First-principles data

Compound	Space group	System	Method	Remark	Result
(2×1)-reconstructed Si(100) surface with each dimer capped by one NH2 and one H and all NH2 on the same side of the row	-	band of the scissor of NH2 bonded to Si (3 modes per cell) at the reacting site before the step N-H* + SiMe3(NMe2) → N-SiMe3* + HNMe2, cell area 1.2 nm²	r2SCAN+rVV10	-	intensity-weighted band center in the harmonic approximation 1567 cm-1; harmonic vibrational frequency upon H-to-D isotopic substitution 1161 cm-1
α-cristobalite SiO2(101) with 4.9 single silanols per nm²	-	band of the bend of OH bonded to Si (mixed with the motion of the slab's own bonds; Si-O stretch of OH bonded to Si; 2 modes per cell) at the reacting site before the step O-H* + InMe3 → O-InMe2* + CH4, 1.6 nm² cell	rev-vdW-DF2	such values missed their lab check in r2SCAN+rVV10	intensity-weighted band center in the harmonic approximation 976 cm-1
monoclinic HfO2	P21/c	C on O's site next to Sn on Hf's site, charge +2, at a 3-fold site of O, C1 symmetry, local vibrational mode: the highest of 3	PBEsol at r2SCAN's lattice	its lab check passed, but had no case like this	mode frequency (harmonic) 1080 cm-1
α-Al2O3	R-3c	interstitial H, charge -1, S6 symmetry, local vibrational mode: the highest of 2, an asymmetric Al-H-Al stretch	r2SCAN	rough, as the stretch pulls hard on its neighbours	mode frequency (harmonic) 2198 cm-1; harmonic frequency with the defect's H replaced by D 1571 cm-1
β-Si3N4	-	Mg-for-Si substitution, charge -1, Cs symmetry, local vibrational mode: the highest of 3, mostly of atoms other than the defect's Mg	RPBE at r2SCAN's lattice	-	mode frequency (harmonic) 1202 cm-1